DFT results

When an unsupported 8-cation-layer HfO2 (112) slab cleaved from the tetragonal P42/nmc phase (hkl relative to a 3.6 Å × 3.6 Å × 5.2 Å cell, unpassivated) is calculated with r²SCAN+rVV10 (remark: not checked against measurements; it may have no barrier to the lower form; only metastable), the average Bader charge on the cations of cation plane 1, counting from the surface of higher vacuum energy is 2.59 e, the average Bader charge on the cations of cation plane 2, counting from the surface of higher vacuum energy is 2.66 e, the average Bader charge on the cations of cation plane 3, counting from the surface of higher vacuum energy is 2.67 e, the average Bader charge on the cations of cation plane 4, counting from the surface of higher vacuum energy is 2.68 e, the average Bader charge on the cations of cation plane 5, counting from the surface of higher vacuum energy is 2.68 e and the average Bader charge on the cations of cation plane 6, counting from the surface of higher vacuum energy is 2.67 e.

We ran r²SCAN+rVV10//rev-vdW-DF2 on dissociation of adsorbed Ir(cyclo[C(CH2)CHCHCHCH]) into Ir* and cyclo[C(CH2)CHCHCHCH]* on Ir(211) (remark: the same calculation in rev-vdW-DF2 missed its lab check) and found that its activation energy from the adsorbed reactant is 1.15 eV.

When an isolated S⁰–Bi⁰ atom pair (most stable electronic state found, E = 0 for the dissociated atoms) is calculated with scalar-relativistic PBE0 (remark: not checked against measurements; lacks spin-orbit coupling, which matters here), the interaction energy at a separation of 1.6 Å is 11.42 eV, the interaction energy at a separation of 1.8 Å is 2.062 eV, the interaction energy at a separation of 2 Å is -1.864 eV and the interaction energy at a separation of 2.2 Å is -3.113 eV.

When the reaction Cu(P(CH3)3)Cp(g) → Cu(s) + P(CH3)3(g) + 5/2 C2H2(g) is calculated with r²SCAN+rVV10//rev-vdW-DF2 (remark: this method missed its lab check, putting depositions too far uphill), the reaction energy without zero-point or thermal corrections is 5.20 eV, the ΔrG at 200 °C, pi = 1 bar for every gas is 3.07 eV, the ΔrG at 300 °C, pi = 1 bar for every gas is 2.68 eV and the ΔrG at 400 °C, pi = 1 bar for every gas is 2.29 eV.